## Co₂GaAl(110) slab in #225, d_slab = 10.0 Å
DFT-PBEsol results
surface energy σ: 2.07 J/m2

## Hf₆Sb₂As(101̄0) slab in #189, d_slab = 19.4 Å
r2SCAN+SOC results
remark: doubtful: it includes the strain energy of another functional's geometry
surface energy σ: 1.37 J/m2

## K₂Ag₂GeSe₄(010) slab in #70, d_slab = 10.2 Å
MS0 results
remark: doubtful: it includes the strain energy of another functional's geometry
surface energy σ: 0.23 J/m2

## Li2ZnSiS4 in I-4, (100) surface, 11.1 Å film
DFT (r2SCAN) results
surface energy σ: 0.62 J/m2

## Fe5Co6Al in Immm, (001) surface, 11.9 Å film
PET-OMat-S (machine-learned potential) results
surface energy σ: 2.43 J/m2

## CaMgAu₂(112̄0) slab in #166, d_slab = 11.6 Å
PET-OMAD-S (machine-learned potential) results
surface energy σ: 0.83 J/m2

## BaPt₄Si₄(001) slab in #87, d_slab = 4.6 Å
r2SCAN+SOC results
remark: doubtful: it includes the strain energy of another functional's geometry
surface energy σ: 1.09 J/m2

## Co₃PdNi₂(112̄0) slab in #156, d_slab = 7.6 Å
MACE-MPA-0 (machine-learned potential) results
surface energy σ: 2.13 J/m2

## SnGeO₄(001) slab in #12, d_slab = 14.8 Å
HSE12 results
remark: doubtful: it includes the strain energy of another functional's geometry
surface energy σ: 0.58 J/m2

## Fr₄HfTe₄(110) slab in #121, d_slab = 16.4 Å
DFT-PBEsol results
surface energy σ: 0.18 J/m2

## AlBAs2 in P-4m2, (100) surface, 9.1 Å film
PET-OMat-S (machine-learned potential) results
surface energy σ: 0.74 J/m2

## V₃Ru₂(110) slab in #123, d_slab = 8.4 Å
hybrid DFT (HSE06) results
remark: doubtful: it includes the strain energy of another functional's geometry
surface energy σ: 2.83 J/m2